Computed values

Task: estimate the transition-state theory with Eckart tunneling on r2SCAN-D4//ωB97X-D3(BJ) result for RuH$_2$(O)F$_2$ + SiH$_4$ → RuH$_3$(O)F + SiH$_3$F (gas-phase ligand exchange) (remark: not checked against measurements; a species has a lower, rearranged form).
Answer: log10 k at 100 °C (high-pressure limit, k in cm³ molecule⁻¹ s⁻¹) -16.4, log10 k at 200 °C (high-pressure limit, k in cm³ molecule⁻¹ s⁻¹) -15.8, log10 k at 300 °C (high-pressure limit, k in cm³ molecule⁻¹ s⁻¹) -15.3 and log10 k at 400 °C (high-pressure limit, k in cm³ molecule⁻¹ s⁻¹) -15.0

Q: What does transition-state theory with Eckart tunneling on PBE0-D3(BJ)//ωB97X-D3(BJ) (ωB97X-V for some structures) give for the vapor-phase abstraction reaction of (ethylbenzene)(1,3-butadiene)ruthenium with O to Ru(cyclo[C(CH$_2$CH$_2$)CHCHCHCHCH])(CH$_2$CHCHCH$_2$) + OH (PhEt: ethylbenzene) (remark: not checked against measurements; in ωB97M-V at 300 °C it's limited by collisions, so only an upper bound; overstated, as the saddle lies below the reactants; the pair may be trapped as a complex)?
A: The log10 k at 100 °C (high-pressure limit, k in cm³ molecule⁻¹ s⁻¹) is -9.2, the log10 k at 200 °C (high-pressure limit, k in cm³ molecule⁻¹ s⁻¹) is -9.2, the log10 k at 300 °C (high-pressure limit, k in cm³ molecule⁻¹ s⁻¹) is -9.2 and the log10 k at 400 °C (high-pressure limit, k in cm³ molecule⁻¹ s⁻¹) is -9.1.

Task: estimate the transition-state theory with Eckart tunneling on ωB97M-V//ωB97X-D3(BJ) result for the gas-phase protolysis RhF6 + CH3CH2OH → Rh(CH3CH2O)F5 + HF (remark: this method missed its lab check on rates; in ωB97M-V at 300 °C it's limited by collisions, so only an upper bound; needs a change of spin, so may be far slower; overstated, as the saddle lies below the reactants).
Answer: common logarithm of the quartet-path rate coefficient (cm³ molec⁻¹ s⁻¹) in the high-pressure limit (HPL) at 100 °C -9.4, common logarithm of the quartet-path rate coefficient (cm³ molec⁻¹ s⁻¹) in the high-pressure limit (HPL) at 200 °C -9.4, common logarithm of the quartet-path rate coefficient (cm³ molec⁻¹ s⁻¹) in the high-pressure limit (HPL) at 300 °C -9.4 and common logarithm of the quartet-path rate coefficient (cm³ molec⁻¹ s⁻¹) in the high-pressure limit (HPL) at 400 °C -9.3

Q: What does transition-state theory with Eckart tunneling on PBE0-D3(BJ)//ωB97X-D3(BJ) give for the gas-phase protolysis Rh(CH2CHCH2)3 + CH3C(O)OH → Rh(CH2CHCH2)2(CH3C(O)O) + CH3CHCH2 (remark: the same calculation in ωB97M-V missed its lab check on rates; part of the path wasn't followed, so the barrier may be higher)?
A: The log10 k at 100 °C (high-pressure limit, k in cm³ molecule⁻¹ s⁻¹) is -22.2, the log10 k at 200 °C (high-pressure limit, k in cm³ molecule⁻¹ s⁻¹) is -20.9, the log10 k at 300 °C (high-pressure limit, k in cm³ molecule⁻¹ s⁻¹) is -19.9 and the log10 k at 400 °C (high-pressure limit, k in cm³ molecule⁻¹ s⁻¹) is -19.2.

Task: estimate the transition-state theory with Eckart tunneling on PBE0-D3(BJ)//ωB97X-D3(BJ) result for the gas-phase ligand exchange TaH3Cp2 + SiH2Cl2 → TaH2Cp2Cl + SiH3Cl (remark: not checked against measurements; part of the path wasn't followed, so the barrier may be higher).
Answer: log10 k at 100 °C (high-pressure limit, k in cm³ molecule⁻¹ s⁻¹) -25.9, log10 k at 200 °C (high-pressure limit, k in cm³ molecule⁻¹ s⁻¹) -23.6, log10 k at 300 °C (high-pressure limit, k in cm³ molecule⁻¹ s⁻¹) -22.0 and log10 k at 400 °C (high-pressure limit, k in cm³ molecule⁻¹ s⁻¹) -20.9

Q: What does transition-state theory with Eckart tunneling on ωB97M-V//ωB97X-D3(BJ) give for the gas-phase reaction HF + SiCl(OSiH3)3 → HCl + SiF(OSiH3)3 (second reactant: a molecular model of a chloride; surface modeled: silica) (remark: not checked against measurements)?
A: The log10 k at 100 °C (high-pressure limit, k in cm³ molecule⁻¹ s⁻¹) is -29.4, the log10 k at 200 °C (high-pressure limit, k in cm³ molecule⁻¹ s⁻¹) is -26.1, the log10 k at 300 °C (high-pressure limit, k in cm³ molecule⁻¹ s⁻¹) is -23.9 and the log10 k at 400 °C (high-pressure limit, k in cm³ molecule⁻¹ s⁻¹) is -22.3.

Q: What does transition-state theory with Eckart tunneling on PW6B95-D3(BJ)//ωB97X-D3(BJ) give for the homogeneous gas-phase protolytic reaction between SiH$_2$F$_2$ and H$_2$ producing SiH$_3$F and HF (remark: the same calculation in ωB97M-V missed its lab check on rates)?
A: The log10 k at 100 °C (high-pressure limit, k in cm³ molecule⁻¹ s⁻¹) is -45.5, the log10 k at 200 °C (high-pressure limit, k in cm³ molecule⁻¹ s⁻¹) is -38.4, the log10 k at 300 °C (high-pressure limit, k in cm³ molecule⁻¹ s⁻¹) is -33.8 and the log10 k at 400 °C (high-pressure limit, k in cm³ molecule⁻¹ s⁻¹) is -30.5.

Task: estimate the transition-state theory with Eckart tunneling on PW6B95-D3(BJ)//ωB97X-D3(BJ) result for the ligand-exchange reaction SiHCl$_3$ + Si(CH$_3$)$_3$[N(CH$_3$)$_2$] → SiHCl$_2$N(CH$_3$)$_2$ + SiCl(CH$_3$)$_3$ in the gas phase (remark: not checked against measurements; part of the path wasn't followed, so the barrier may be higher).
Answer: log10 k at 100 °C (high-pressure limit, k in cm³ molecule⁻¹ s⁻¹) -29.0, log10 k at 200 °C (high-pressure limit, k in cm³ molecule⁻¹ s⁻¹) -26.5, log10 k at 300 °C (high-pressure limit, k in cm³ molecule⁻¹ s⁻¹) -24.8 and log10 k at 400 °C (high-pressure limit, k in cm³ molecule⁻¹ s⁻¹) -23.6

Task: estimate the transition-state theory with Eckart tunneling on PW6B95-D3(BJ)//ωB97X-D3(BJ) result for the gas-phase insertion of Ir(acac) into CH$_4$ to form IrH(acac)(CH$_3$) (acac: acetylacetonate) (remark: the same calculation in ωB97M-V missed its lab check on rates; in ωB97M-V at 300 °C it's limited by collisions, so only an upper bound; overstated, as the saddle lies below the reactants; may be far slower at low pressure).
Answer: log10 k at 100 °C (high-pressure limit, k in cm³ molecule⁻¹ s⁻¹) -9.2, log10 k at 200 °C (high-pressure limit, k in cm³ molecule⁻¹ s⁻¹) -9.2, log10 k at 300 °C (high-pressure limit, k in cm³ molecule⁻¹ s⁻¹) -9.2 and log10 k at 400 °C (high-pressure limit, k in cm³ molecule⁻¹ s⁻¹) -9.1

Q: What does transition-state theory with Eckart tunneling on r2SCAN-D4//ωB97X-D3(BJ) give for the gas-phase protolysis WH2Cp2 + (CH3)2NNH2 → WH(CH3N(CH3)NH)Cp2 + H2 (remark: the same calculation in ωB97M-V missed its lab check on rates)?
A: The log10 k at 100 °C (high-pressure limit, k in cm³ molecule⁻¹ s⁻¹) is -50.7, the log10 k at 200 °C (high-pressure limit, k in cm³ molecule⁻¹ s⁻¹) is -43.2, the log10 k at 300 °C (high-pressure limit, k in cm³ molecule⁻¹ s⁻¹) is -38.3 and the log10 k at 400 °C (high-pressure limit, k in cm³ molecule⁻¹ s⁻¹) is -34.8.

Q: What does transition-state theory with Eckart tunneling on r2SCAN-D4//ωB97X-D3(BJ) give for the gas-phase protolysis ScCp3 + N2H4 → Sc(NH2NH)Cp2 + CpH (remark: the same calculation in ωB97M-V missed its lab check on rates)?
A: The log10 k at 100 °C (high-pressure limit, k in cm³ molecule⁻¹ s⁻¹) is -13.1, the log10 k at 200 °C (high-pressure limit, k in cm³ molecule⁻¹ s⁻¹) is -13.4, the log10 k at 300 °C (high-pressure limit, k in cm³ molecule⁻¹ s⁻¹) is -13.6 and the log10 k at 400 °C (high-pressure limit, k in cm³ molecule⁻¹ s⁻¹) is -13.7.

Task: estimate the transition-state theory with Eckart tunneling on PBE0-D3(BJ)//ωB97X-D3(BJ) result for the gas-phase protolysis Ni(CH2CHCH2)Cp + HBr → Ni(CH2CHCH2)Br + CpH (remark: the same calculation in ωB97M-V missed its lab check on rates).
Answer: log10 k at 100 °C (high-pressure limit, k in cm³ molecule⁻¹ s⁻¹) -18.4, log10 k at 200 °C (high-pressure limit, k in cm³ molecule⁻¹ s⁻¹) -17.4, log10 k at 300 °C (high-pressure limit, k in cm³ molecule⁻¹ s⁻¹) -16.7 and log10 k at 400 °C (high-pressure limit, k in cm³ molecule⁻¹ s⁻¹) -16.2

Task: estimate the transition-state theory with Eckart tunneling on PW6B95-D3(BJ)//ωB97X-D3(BJ) result for the protolysis AlH(CH3)2 + (CH3)2NNH2 → AlH(CH3N(CH3)NH)(CH3) + CH4 (gas phase) (remark: the same calculation in ωB97M-V missed its lab check on rates).
Answer: log10 k at 100 °C (high-pressure limit, k in cm³ molecule⁻¹ s⁻¹) -17.1, log10 k at 200 °C (high-pressure limit, k in cm³ molecule⁻¹ s⁻¹) -16.8, log10 k at 300 °C (high-pressure limit, k in cm³ molecule⁻¹ s⁻¹) -16.6 and log10 k at 400 °C (high-pressure limit, k in cm³ molecule⁻¹ s⁻¹) -16.3

Task: estimate the transition-state theory with Eckart tunneling on PW6B95-D3(BJ)//ωB97X-D3(BJ) result for the gas-phase protolysis Nb(OH)2F3 + H2O → Nb(OH)3F2 + HF (remark: the same calculation in ωB97M-V missed its lab check on rates; a lower saddle may exist).
Answer: log10 k at 100 °C (high-pressure limit, k in cm³ molecule⁻¹ s⁻¹) -15.7, log10 k at 200 °C (high-pressure limit, k in cm³ molecule⁻¹ s⁻¹) -15.2, log10 k at 300 °C (high-pressure limit, k in cm³ molecule⁻¹ s⁻¹) -14.9 and log10 k at 400 °C (high-pressure limit, k in cm³ molecule⁻¹ s⁻¹) -14.6

Task: estimate the transition-state theory with Eckart tunneling on r2SCAN-D4//ωB97X-D3(BJ) result for the gas-phase protolysis Rh(MeCp)(chd) + HI → Rh(chd)I + MeCpH (MeCpH: 1-methylcyclopentadiene, chd: 1,3-cyclohexadiene) (remark: the same calculation in ωB97M-V missed its lab check on rates).
Answer: log10 k at 100 °C (high-pressure limit, k in cm³ molecule⁻¹ s⁻¹) -18.1, log10 k at 200 °C (high-pressure limit, k in cm³ molecule⁻¹ s⁻¹) -17.2, log10 k at 300 °C (high-pressure limit, k in cm³ molecule⁻¹ s⁻¹) -16.6 and log10 k at 400 °C (high-pressure limit, k in cm³ molecule⁻¹ s⁻¹) -16.1

Task: estimate the transition-state theory with Eckart tunneling on CCSD(T)//ωB97X-D3(BJ) result for the gas-phase ligand exchange AlHF2 + SiH4 → AlH2F + SiH3F (remark: not checked against measurements).
Answer: log10 k at 100 °C (high-pressure limit, k in cm³ molecule⁻¹ s⁻¹) -21.3, log10 k at 200 °C (high-pressure limit, k in cm³ molecule⁻¹ s⁻¹) -19.5, log10 k at 300 °C (high-pressure limit, k in cm³ molecule⁻¹ s⁻¹) -18.3 and log10 k at 400 °C (high-pressure limit, k in cm³ molecule⁻¹ s⁻¹) -17.5

Task: estimate the transition-state theory with Eckart tunneling on ωB97M-V//ωB97X-D3(BJ) result for the gas-phase protolysis SnCl4 + CH3SH → Sn(CH3S)Cl3 + HCl (remark: this method missed its lab check on rates).
Answer: log10 k at 100 °C (high-pressure limit, k in cm³ molecule⁻¹ s⁻¹) -22.0, log10 k at 200 °C (high-pressure limit, k in cm³ molecule⁻¹ s⁻¹) -20.3, log10 k at 300 °C (high-pressure limit, k in cm³ molecule⁻¹ s⁻¹) -19.2 and log10 k at 400 °C (high-pressure limit, k in cm³ molecule⁻¹ s⁻¹) -18.3

Q: What does transition-state theory with Eckart tunneling on ωB97M-V//ωB97X-D3(BJ) give for MoBr$_4$ + SiH(CH$_3$)$_3$ → MoHBr$_3$ + SiBr(CH$_3$)$_3$ (gas-phase ligand exchange) (remark: not checked against measurements)?
A: The log10 k at 100 °C (high-pressure limit, k in cm³ molecule⁻¹ s⁻¹) is -24.1, the log10 k at 200 °C (high-pressure limit, k in cm³ molecule⁻¹ s⁻¹) is -22.1, the log10 k at 300 °C (high-pressure limit, k in cm³ molecule⁻¹ s⁻¹) is -20.7 and the log10 k at 400 °C (high-pressure limit, k in cm³ molecule⁻¹ s⁻¹) is -19.8.

Task: estimate the transition-state theory with Eckart tunneling on ωB97M-V//ωB97X-D3(BJ) result for Ir(C$_2$H$_4$)(acac) + CH$_3$OH → IrH(C$_2$H$_4$)(CH$_3$O)(acac) (gas phase, oxidative addition) (acac: acetylacetonate) (remark: this method missed its lab check on rates; overstated, as the saddle lies below the reactants; may be far slower at low pressure).
Answer: log10 k at 100 °C (high-pressure limit, k in cm³ molecule⁻¹ s⁻¹) -9.5, log10 k at 200 °C (high-pressure limit, k in cm³ molecule⁻¹ s⁻¹) -10.3, log10 k at 300 °C (high-pressure limit, k in cm³ molecule⁻¹ s⁻¹) -11.0 and log10 k at 400 °C (high-pressure limit, k in cm³ molecule⁻¹ s⁻¹) -11.5

Q: What does transition-state theory with Eckart tunneling on CCSD(T)//ωB97X-D3(BJ) give for the gas-phase conversion of ZrF4 to ZrBrF3 via protonolysis by HBr with release of HF (remark: the same calculation in ωB97M-V missed its lab check on rates; its basis overbinds saddles with such heavy atoms, so the barrier is probably too low)?
A: The log10 k at 100 °C (high-pressure limit, k in cm³ molecule⁻¹ s⁻¹) is -15.2, the log10 k at 200 °C (high-pressure limit, k in cm³ molecule⁻¹ s⁻¹) is -14.7, the log10 k at 300 °C (high-pressure limit, k in cm³ molecule⁻¹ s⁻¹) is -14.3 and the log10 k at 400 °C (high-pressure limit, k in cm³ molecule⁻¹ s⁻¹) is -14.0.

Q: What does transition-state theory with Eckart tunneling on ωB97M-V//ωB97X-D3(BJ) give for the gas-phase abstraction Si(CH3)3(N(CH3)2) + CF3 → Si(CH2)(CH3)2(N(CH3)2) + CHF3?
A: The log10 k at 100 °C (high-pressure limit, k in cm³ molecule⁻¹ s⁻¹) is -17.8, the log10 k at 200 °C (high-pressure limit, k in cm³ molecule⁻¹ s⁻¹) is -17.2, the log10 k at 300 °C (high-pressure limit, k in cm³ molecule⁻¹ s⁻¹) is -16.7 and the log10 k at 400 °C (high-pressure limit, k in cm³ molecule⁻¹ s⁻¹) is -16.4.

Task: estimate the transition-state theory with Eckart tunneling on CCSD(T)//ωB97X-D3(BJ) result for the oxidative addition W(CO)$_5$(g) + H$_2$S(g) → WH(SH)(CO)$_5$(g) (remark: the same calculation in ωB97M-V missed its lab check on rates; overstated, as the saddle lies below the reactants; may be far slower at low pressure; its basis overbinds saddles with such heavy atoms, so the barrier is probably too low).
Answer: log10 k at 100 °C (high-pressure limit, k in cm³ molecule⁻¹ s⁻¹) -9.6, log10 k at 200 °C (high-pressure limit, k in cm³ molecule⁻¹ s⁻¹) -10.1, log10 k at 300 °C (high-pressure limit, k in cm³ molecule⁻¹ s⁻¹) -10.5 and log10 k at 400 °C (high-pressure limit, k in cm³ molecule⁻¹ s⁻¹) -10.7

Task: estimate the transition-state theory with Eckart tunneling on CCSD(T)//ωB97X-D3(BJ) result for the homogeneous gas-phase protolytic reaction between MoOCl$_4$ and CH$_3$CH$_2$OH producing MoO(CH$_3$CH$_2$O)Cl$_3$ and HCl (remark: the same calculation in ωB97M-V missed its lab check on rates; its basis overbinds saddles with such heavy atoms, so the barrier is probably too low).
Answer: log10 k at 100 °C (high-pressure limit, k in cm³ molecule⁻¹ s⁻¹) -15.0, log10 k at 200 °C (high-pressure limit, k in cm³ molecule⁻¹ s⁻¹) -14.9, log10 k at 300 °C (high-pressure limit, k in cm³ molecule⁻¹ s⁻¹) -14.9 and log10 k at 400 °C (high-pressure limit, k in cm³ molecule⁻¹ s⁻¹) -14.8

Task: estimate the transition-state theory with Eckart tunneling on r2SCAN-D4//ωB97X-D3(BJ) result for Ti(CH$_3$)I$_3$ + Al(CH$_3$)$_3$ → Ti(CH$_3$)$_2$I$_2$ + Al(CH$_3$)$_2$I (gas-phase ligand exchange) (remark: not checked against measurements; a lower saddle may exist; overstated, as the saddle lies below the reactants).
Answer: log10 k at 100 °C (high-pressure limit, k in cm³ molecule⁻¹ s⁻¹) -15.1, log10 k at 200 °C (high-pressure limit, k in cm³ molecule⁻¹ s⁻¹) -15.1, log10 k at 300 °C (high-pressure limit, k in cm³ molecule⁻¹ s⁻¹) -15.1 and log10 k at 400 °C (high-pressure limit, k in cm³ molecule⁻¹ s⁻¹) -15.0